According to PBEsol, a nitrogen-on-oxygen substitution (NO) (site 3 of 4) in Ti2ScYO7 (C2) (14.3% N) has a total magnetic moment per cell of 1 Bohr magnetons and a maximum spin magnetic moment on a single atom of 0.507 Bohr magnetons.
At the MS-PBEl level, a gallium-on-copper substitution (GaCu) in CuRb2Cl2Br2 (P2_1/c) (1 in 4) (remark: doubtful: the cells may be in different spin or electronic states, so their differences needn't come from the stated change) shows a total magnetic moment per cell of 2 Bohr magnetons and a maximum spin magnetic moment on a single atom of 0.426 Bohr magnetons.
According to PBEsol+SOC, a neutral aluminum vacancy defect (VAl) (site 2 of 3) in Al3GaIn4N8 (Cm) (32-atom cell) (remark: doubtful: the cell, or its vacuum, may be too small for this result) has a total magnetic moment per cell of 0.999 Bohr magnetons and a maximum spin magnetic moment on a single atom of 0.470 Bohr magnetons.
According to r2SCAN, a manganese-on-iron substitution (MnFe) in eldfellite (FeNaS2O8) (1 in 4) (remark: not the ground state) has a total magnetic moment per cell of 19 Bohr magnetons and a maximum spin magnetic moment on a single atom of 4.088 Bohr magnetons.
According to DD-RSH-CAM, In substituting for Ti in Rb2TiBr6 (Fm-3m) (1 in 4) (remark: doubtful) has a total magnetic moment per cell of 1 Bohr magnetons.
At the r2SCAN level, a neutral F vacancy in Rb2MgMnF6 (Fm-3m) (40-atom cell) shows a total magnetic moment per cell of 19 Bohr magnetons and a maximum spin magnetic moment on a single atom of 4.441 Bohr magnetons.
According to PBEsol, Tl substituting for Cd in Cu2CdSiS4 (I-42m) (1 in 5) has a total magnetic moment per cell of 0.926 Bohr magnetons and a maximum spin magnetic moment on a single atom of 0.142 Bohr magnetons.
At the r2SCAN level, a cadmium-on-antimony substitution (CdSb) in α-Cs3Sb2Cl9 (P-3m1) (25% Cd) (remark: doubtful) shows a total magnetic moment per cell of 0.334 Bohr magnetons and a maximum spin magnetic moment on a single atom of 0.037 Bohr magnetons.
According to r²SCAN+rVV10, a neutral barium vacancy defect (VBa) in NiLa2Ba2Te2O12 (R-3) (38-atom cell) has a total magnetic moment per cell of 6 Bohr magnetons and a maximum spin magnetic moment on a single atom of 1.914 Bohr magnetons.
According to HSE06, lithium at a substitutional site (LiFe) in Fe (Fm-3m) (1 in 27) (remark: doubtful: the cells may be in different spin or electronic states, so their differences needn't come from the stated change) has a total magnetic moment per cell of 77.92 Bohr magnetons.
At the r²SCAN+rVV10 level, Co substituting for Ag in LaAgSeTe (P21/c) (12.5% Co) shows a total magnetic moment per cell of 2 Bohr magnetons and a maximum spin magnetic moment on a single atom of 1.879 Bohr magnetons.
According to r2SCAN, a carbon-on-nitrogen substitution (CN) in TaSrNO2 (I4cm) (1 in 8) has a total magnetic moment per cell of 1 Bohr magnetons and a maximum spin magnetic moment on a single atom of 0.422 Bohr magnetons.